{"compound": "Ag at the Σ3 (111)[1-10] symmetric tilt grain boundary in bcc W", "system": "one solute atom per 0.70 nm²", "method": "RPBE", "remark": "only its sign in r2SCAN was checked against measurements", "Rice-Wang change in the work of separation per solute atom (negative if embrittling) (solute at its most stable site on either fracture surface) [eV]": -1.66}
{"compound": "dissociation of adsorbed CCHNH2 into adsorbed CCHNH and H on the Co/Si-terminated CoSi2(110) surface", "method": "optB88-vdW//rev-vdW-DF2", "remark": "not checked against measurements", "reaction energy (each species adsorbed separately) [eV]": -0.14}
{"compound": "pristine Pt(111)", "system": "ordered monolayer of the phosphonic acid C6H7O3P (R-PO(OH)2 → RPO3* + H2, R = phenyl), areal density 4.28 nm⁻², 2-molecule supercell", "method": "r2SCAN+rVV10 on rev-vdW-DF2 geometries", "remark": "not checked against measurements", "reaction energy per molecule (from the uncoated surface and the gas, negative if favourable) [eV]": -0.44, "work function of the uncoated surface [eV]": 5.84}
{"compound": "wurtzite Al0.67Sc0.33N with Hf on 8.33% of the cation sites and C on 8.33% of the anion sites", "system": "σ = 0, monodomain, single SQS configuration, Al28Sc16Hf4C4N44", "method": "HSE06", "remark": "not checked against measurements", "piezoelectric constant e33 [C/m²]": 3.07, "piezoelectric constant e31 [C/m²]": -0.77, "piezoelectric constant e15 [C/m²]": -0.17, "piezoelectric constant e31,f of a clamped film [C/m²]": -3.05}
{"compound": "gas-phase dissociative electron attachment e⁻ + Te(OiPr)2 → Te(OiPr)⁻ + OiPr", "method": "PBE0-D3(BJ)//ωB97X-D3(BJ)", "remark": "not checked against measurements", "thermochemical threshold energy at 0 K [eV]": 0.50}
{"compound": "gaseous Fe(CO)3(SMe2)", "system": "name: tricarbonyl(dimethyl sulfide)iron", "method": "G0W0@ωB97X-D3(BJ)//ωB97X-D3(BJ)", "remark": "not checked against measurements; a ground state's spin is unsure", "binding energy of occupied level 13 (counted from the highest, with levels of like energy grouped) [eV]": 15.0, "binding energy of occupied level 14 (counted from the highest, with levels of like energy grouped) [eV]": 15.1, "binding energy of occupied level 15 (counted from the highest, with levels of like energy grouped) [eV]": 15.1, "binding energy of occupied level 16 (counted from the highest, with levels of like energy grouped) [eV]": 15.2, "binding energy of occupied level 17 (counted from the highest, with levels of like energy grouped) [eV]": 15.3, "binding energy of occupied level 18 (counted from the highest, with levels of like energy grouped) [eV]": 15.4}
{"compound": "one F atom replacing one O atom in amorphous In-Ga oxide (In:Ga atomic ratio 2:1)", "system": "former O site (4 × In, originally 2.12, 2.15, 2.24, 2.26 Å), EF at CB edge, vs. 1/2 F2 and 1/2 O2", "method": "HISS", "remark": "a learned potential made the glass; not checked against measurements; one site in one model; it settled at another place or with other bonds; includes a lasting rearrangement of the glass", "formation energy (charge +1) [eV]": -1.27}
{"compound": "Si", "system": "nitrogen at an interstitial site neighboring carbon at an interstitial site, net magnetization 1 μB (q = 0), 0 μB (q = -1)", "method": "r2SCAN", "remark": "this method missed its lab check", "transition level above valence band (0/-1) [eV]": 0.61, "transition level below conduction band (0/-1) [eV]": 0.16}
{"compound": "gas-phase conversion of MoO2(OH)Cl to MoO2(OH)2 via protonolysis by H2O with release of HCl", "method": "ωB97M-V//ωB97X-D3(BJ)", "Eckart tunneling factor at the highest transition state (100 °C)": 1.4, "Eckart tunneling factor at the highest transition state (200 °C)": 1.3, "Eckart tunneling factor at the highest transition state (300 °C)": 1.2, "Eckart tunneling factor at the highest transition state (400 °C)": 1.1}
{"compound": "the reaction MoOF4* → MoF4* + O* on Mo(110) precovered with 10.7 CO per nm²", "system": "1.12 nm² cell", "method": "harmonic transition-state theory on RPBE//rev-vdW-DF2", "remark": "the barrier may be far too high, as the path may not begin at the reactant's lowest pose; the saddle has no imaginary mode on a rigid slab; any barrier to entering the layer is left out; may be too fast, as any rise to the separated fragments isn't counted", "log10 of the reaction probability per collision from the gas (300 °C, if the layer doesn't block it)": -21.9}
{"compound": "parallel-plate capacitor of wurtzite-type Al0.67Sc0.33N(0001) with both Al(111) plates grounded", "system": "8 cation planes thick, ordered alloy with zigzag chains of the rarer cation, fcc Al strained to fit the film, abrupt single-domain model, polarized from bottom to top, with one N vacancy in the outermost layer at the bottom interface, one per 55 Å², neutral cell", "method": "r2SCAN+rVV10", "remark": "not checked against measurements; an electrode reconstructed", "distance from the emptied site to the nearest Sc (after relaxation) [Å]": 2.16, "distance from the emptied site to the nearest N (after relaxation) [Å]": 2.92, "distance from the emptied site to the nearest Al (after relaxation) [Å]": 1.77}
{"compound": "elementary step CHNH* + * → CH* + NH* on Al-terminated NiAl(100)", "method": "r2SCAN+rVV10//rev-vdW-DF2", "remark": "not checked against measurements", "reaction energy (each species adsorbed separately) [eV]": -0.11}
{"compound": "gas-phase reaction AlMe2(O2CH) → AlMe2 + O2CH", "method": "CCSD(T)//PBE0-D3(BJ)", "remark": "not checked against measurements; a large T1 diagnostic; the program warned about an electronic state", "bond dissociation enthalpy at 298 K [kJ/mol]": 593.3}
{"compound": "O vacancy with two H inside, in amorphous InGaZnO (cation ratio In:Ga:Zn = 3:1:2)", "system": "per-site values, averaged", "method": "HSE06 (relaxed in HSE06) + transition-state theory with r2SCAN prefactors", "remark": "a learned potential made the glass; not checked against measurements; in r2SCAN it would probably ionise first at some sites; a larger cell would probably lower r2SCAN's barrier at some sites", "log10 of the lowest-barrier hop's rate per second (charge 0, from two H on metals to one H on metal and a hydroxyl, at 100 °C)": -2.0, "log10 of the lowest-barrier hop's rate per second (charge 0, from two H on metals to one H on metal and a hydroxyl, at 250 °C)": 2.2}
{"compound": "BiSbTe3", "space_group": "P2/m", "system": "C on Te's site, an ordered alloy, on the 1a site with 4 Sb + 2 Bi neighbours at a mean 3.21 Å", "method": "r2SCAN+rVV10", "distance from the C atom to its nearest neighbour, Sb (charge -2) [Å]": 2.23, "displacement of the C atom from the lattice site (charge -2) [Å]": 0.81}
{"compound": "amorphous ternary oxide containing indium and zinc in a mole ratio of 1 to 3", "system": "O atom (bonded to 2 In and 2 Zn at 1.97 to 2.34 Å), no defects, quench #5", "method": "r2SCAN", "remark": "such values missed their lab check; a learned potential made the glass", "quadrupole coupling C_Q of ¹⁷O [MHz]": -1.99, "field-gradient asymmetry η": 0.56}
{"compound": "a-In–Ga–Zn–O with cation ratio In:Ga:Zn = 1:1:2", "system": "O atom (bonded to 2 Ga and 1 Zn; 3.06 Å from the defect) at an O vacancy (charge 0; the missing O was bonded to 2 In and 1 Ga; nearest metals Ga at 1.5 Å, In at 1.7 Å, In at 2.2 Å, Ga at 3.3 Å and Ga at 3.5 Å)", "method": "HSE06 on r2SCAN geometries", "remark": "such values missed their lab check; a learned potential made the glass", "quadrupole coupling C_Q of ¹⁷O [MHz]": 5.44}
{"compound": "NbP", "space_group": "I41md", "system": "NbAs-type phase, stretched in the [001] direction under uniaxial stress conditions", "method": "r2SCAN", "transverse strain (perpendicular to the load and to [100], at 15% tensile strain) [%]": -3.4, "transverse strain (perpendicular to the load and to [100], at 17.5% tensile strain) [%]": -3.9, "transverse strain (perpendicular to the load and to [100], at 20% tensile strain) [%]": -4.3, "transverse strain (perpendicular to the load and to [100], at 22.5% tensile strain) [%]": -4.7, "transverse strain (perpendicular to the load and to [100], at 25% tensile strain) [%]": -5.1, "transverse strain (perpendicular to the load and to [100], at 27.5% tensile strain) [%]": -5.5}
{"compound": "Al3Ta", "space_group": "I4/mmm", "system": "vacancy on the tantalum sublattice neighboring oxygen at an interstitial site, Al3Ti-type structure", "method": "PBEsol + defect scattering theory", "remark": "not checked against measurements; only the initial slope, as a whole at.% may add far less; spin-orbit coupling would change it", "residual resistivity in the dilute limit (averaged over directions) [μΩ cm per at.%]": 74.8}
{"compound": "Co", "space_group": "P63/mmc", "system": "ledge along [1-210] characteristic of vicinal planes tilted towards (10-10) from the (10-11) face, monolayer-high step on the unreconstructed (30-32) vicinal surface, 12.5 Å wide terraces with closely spaced top two planes, PBEsol minimum-energy edge termination with 8-fold coordinated Co as its least coordinated atom", "method": "PBEsol", "lowering of the step energy by relaxation (per period) [meV]": 25, "number of missing neighbours per period (within 2.92 Å, beyond the terraces')": 0.56, "step period [Å]": 2.45, "step height [Å]": 1.87}
{"compound": "MoS2", "system": "S knock-on, 2H, PKA with 3 Mo neighbours, 150 atoms, T = 0 K, r2SCAN+rVV10 lattice, direction [-1 0.04 0.96 0.42], 4° from the closest bond vector, passing 0.2 Å from the Mo atom 2.4 Å ahead, one run with E_PKA = 24.8 eV", "method": "r2SCAN", "remark": "not checked against measurements", "energy stored in the relaxed damage [eV]": 6.05}
{"compound": "second transition state in the aqueous oxidation of the Si-H bond of Si(OSiH3)2(SiH3)-H (a cluster model of silicon's native oxide) by H2SO5", "system": "3 further explicit waters, etchant at 1 mol/L, its parts already together, multistep oxidation; at this point: H-O forms, Si-H breaks, O-O breaks and 3 H transfers", "method": "B3LYP-D4/C-PCM", "Si-H distance (bond to the leaving group) [Å]": 1.578, "magnitude of the imaginary frequency [cm-1]": 469}
{"compound": "(001) face of bare monoclinic ZrO2", "system": "ordered monolayer of the carboxylic acid C13H26O2 (R-COOH → RCOO* + H*, R = dodecyl, H* on a surface anion)", "method": "r2SCAN+rVV10 on rev-vdW-DF2 geometries", "remark": "not checked against measurements; the surface may rebuild to a lower form; a small difference, which magnifies errors; at one density or more, includes a rearrangement of the surface", "reaction energy per added molecule (on going from 2.48 to 3.73 per nm², negative if favourable) [eV]": -3.3}
{"compound": "(101) surface of α-cristobalite SiO2 with 4.9 Q³ silanols/nm²", "system": "band of the antisymmetric deformation of CH3 bonded to C (2 modes per cell) at the reacting site after the step O-MoCl4* + AlEt3 → O-MoEtCl3* + AlEt2Cl (earlier: MoCl5 binds at O-H and loses Cl as HCl), cell covering 1.6 square nanometres", "method": "PBEsol", "remark": "not checked against measurements; another conformer than in r2SCAN+rVV10; the product may have lower forms", "infrared intensity (per cell, field normal to the surface) [km/mol]": 2.4}
{"compound": "a 5-layer stack of WS2 in AbA BcB CbC BcB CbC stacking", "system": "sites lettered from the bottom, anions in capitals", "method": "optB86b-vdW", "remark": "not checked against measurements; this method probably binds layers somewhat too strongly", "interlayer binding energy (per interface) [meV/Å²]": 25.33}
{"compound": "Al3Nb", "space_group": "I4/mmm", "system": "D0₂₂, uniaxial tension along [101], other stresses relaxed", "method": "r2SCAN", "volume change (at 15% tensile strain) [%]": 9.8, "volume change (at 17.5% tensile strain) [%]": 10.9, "volume change (at 20% tensile strain) [%]": 11.7}
{"compound": "Zn-site-doped InGaZnO4 (R3m, B/(B + Zn) = 6.25 at.%, N_B = 7.7×10²⁰ cm⁻³)", "system": "host crystal with unmixed Ga and Zn layers at its undoped r2SCAN lattice constants, regularly spaced neutral dopants on sites with mirror symmetry only, without spin-orbit effects", "method": "TASK on r2SCAN geometries", "remark": "the same calculation in HSE06 missed its lab check; another form is close in energy, and other methods may prefer it", "rise of the absorption edge (undoped host with as many electrons in rigid bands) [eV]": 0.922, "optical effective mass (undoped host with as many electrons in rigid bands) [m_e]": 0.402, "unscreened plasma energy (undoped host with as many electrons in rigid bands) [eV]": 1.62}
{"compound": "amorphous In2O3", "system": "O atom (bonded to 3 In; 2.98 Å from the defect) at an O vacancy with one H 3.8 Å away (charge -1; as H on metal; the missing O was bonded to 3 In; the metals nearest to the vacant site are In at 1.8 Å, In at 1.9 Å, In at 2.2 Å, In at 3.5 Å and In at 3.5 Å)", "method": "HSE06 on r2SCAN geometries", "remark": "such values missed their lab check; a learned potential made the glass; it may ionize in a larger cell; metals trap two of the electrons, and in HSE06 such forms are almost never as stable as charge +1", "quadrupole coupling C_Q of ¹⁷O [MHz]": 5.70}
{"compound": "O vacancy close to the Ge(001)/HfO2 interface", "system": "depth 0.4 Å into a-HfO2 above interface 1, the upper Ge(001) face", "method": "r2SCAN", "remark": "one site in one model; one charge is only metastable; includes a wider rearrangement of the stack; the carrier is trapped on other atoms nearby; the same calculation in HSE06 missed its lab check", "transition level above valence band of Ge (+1/0) [eV]": -0.29}
{"compound": "a-In–Ga–Zn–O with cation ratio In:Ga:Zn = 10:1:1", "system": "O atom (bonded to 2 In and 1 Ga; 3.32 Å from the defect) at an O vacancy (charge +2; the missing O was bonded to 2 In and 1 Zn; nearest metals Zn at 1.9 Å, In at 2.2 Å, In at 2.3 Å, In at 3.2 Å and In at 3.5 Å)", "method": "r2SCAN", "remark": "such values missed their lab check; a learned potential made the glass", "quadrupole coupling C_Q of ¹⁷O [MHz]": 4.13, "field-gradient asymmetry η": 0.37}
{"compound": "C2H5* → CH3CH* + H* on Al/Cu-terminated θ-CuAl2(101)", "method": "RPBE//rev-vdW-DF2", "activation barrier from the adsorbed reactant [eV]": 1.42}
{"compound": "zinc blende ZnO doped with La on 4.17% of cation sites, charge-compensated by cation vacancies on 2.08% of cation sites", "system": "zero pressure, one Zn45La2O48 SQS", "method": "LDA", "remark": "not checked against measurements", "lattice constant a [Å]": 4.509}